DFT results

With DFT (r2SCAN), we obtain for neutral antisite Ti on the Cr sublattice in rhombohedral Ti3CrN4 (titanium chromium nitride) (R-3m, no. 166) (supercell size: 32 atoms) an electronic density of states near the Fermi level (within about 0.4 eV) of 0.390 states/eV per atom, a spin polarisation of the electronic states near the Fermi level of -6.21 %, a total magnetization of the cell of 5.662 Bohr magnetons and a highest spin magnetic moment among all atomic sites of 2.318 Bohr magnetons.

Calculations on a neutral vacancy on the Ti sublattice (next to 2 C and 4 O) in triclinic Ti4CO5 (P-1, no. 2) (supercell size: 30 atoms) with GFN1-xTB (tight binding) yield an electronic density of states near the Fermi level (within about 0.4 eV) of 1.011 states/eV per atom.

Calculations on a Se-on-As substitution in tetragonal Al3N2As (I-4m2, no. 119) (11.1% Se-doped, at a (001) biaxial strain of -0.75% (ordered structure's axes)) with HISS yield an electronic density of states near the Fermi level (within about 0.4 eV) of 0.072 states/eV per atom.

With r2SCAN+SOC, we obtain for a Pb-on-Hf substitution (6-fold site) in tetragonal Hf3Si2 (hafnium silicide) (P4/mbm, no. 127) (1 out of 18) an electronic density of states near the Fermi level (within about 0.4 eV) of 0.548 states/eV per atom.

Calculations on a C-on-B substitution in cubic HfB12 (hafnium boride) (Fm-3m, no. 225) (2.08% C doping) with r2SCAN+SOC yield an electronic density of states near the Fermi level (within about 0.4 eV) of 0.091 states/eV per atom.

With DFT-PBEsol, we obtain for an Er-on-Nb substitution in cubic NbO (niobium oxide) (Pm-3m, no. 221) (1 out of 12) (remark: doubtful) an electronic density of states near the Fermi level (within about 0.4 eV) of 0.575 states/eV per atom and a spin polarisation of the electronic states near the Fermi level of -42.64 %.

With r2SCAN+rVV10, we obtain for a Zn-on-Al substitution (site 3 of 3) in orthorhombic intermetallic Ca2Ag4Al5 (Fmmm, no. 69) (1 out of 15) an electronic density of states near the Fermi level (within about 0.4 eV) of 0.296 states/eV per atom.

Calculations on orthorhombic intermetallic Sc3Ir2Co (Cmmm, no. 65) with DFT-PBEsol yield an electronic density of states near the Fermi level (within about 0.4 eV) of 0.348 states/eV per atom, a spin polarisation of the electronic states near the Fermi level of 14.01 %, a G_VRH of 76.11 GPa, an E_Hill of 197.5 GPa, a highest spin magnetic moment among all atomic sites of 0.578 Bohr magnetons and a Poisson's ratio νH in the Hill approximation of 0.297.